{"compound": "Rb2BiNpTe4", "space_group": "P2/m", "method": "r2SCAN+rVV10", "density-of-states mass of conduction electrons [m_e]": 0.54, "effective density of states in the conduction band at 300 K [cm⁻³]": 1e+19, "energy separation to the next conduction band of the same spin [eV]": 0.00, "hole mass [m_e]": 2.2, "hole density-of-states effective mass [m_e]": 2.3, "VB effective density of states at 300 K [cm⁻³]": 8.5e+19}
{"compound": "6R-TaS2", "space_group": "R3m", "method": "r2SCAN+rVV10", "C11 [GPa]": 201, "C12 [GPa]": 53.6, "C13 [GPa]": 8.5, "C33 [GPa]": 48.9, "C44 [GPa]": 15.6, "C14 [GPa]": 4.4}
{"compound": "monoclinic Ba3Cu4Si2", "space_group": "C2/m", "method": "r²SCAN", "C46 [GPa]": 2.7}
{"compound": "triclinic C12H9N3O2S", "space_group": "P-1", "method": "r2SCAN+rVV10", "hole effective mass at 12° from the c axis [m_e]": 11, "hole effective mass at 7° from the normal to the bc plane [m_e]": 31, "hole effective mass m_h* at 20° from the b* axis [m_e]": 46}